{"compound": "ordered In0.5Ga0.5Se0.75Te0.25", "space_group": "P1, #1", "system": "Hg(Ga) (next to 1 Ga and 3 Se), 1 out of 8", "method": "HSE06+D3(BJ)", "calculated largest spacing between adjacent energy levels near the Fermi level [eV]": 0.946, "calculated HOMO-LUMO energy gap ΔE_HL [eV]": 0.000}
{"compound": "CuBC4N4", "space_group": "P-43m, #215", "system": "Zn(C), 1 out of 16", "method": "DFT-HSE06", "calculated largest spacing between adjacent energy levels near the Fermi level [eV]": 2.714, "calculated HOMO-LUMO energy gap ΔE_HL [eV]": 2.714, "total magnetic moment per cell [Bohr magnetons]": 2, "maximum local spin moment [Bohr magnetons]": 1.145}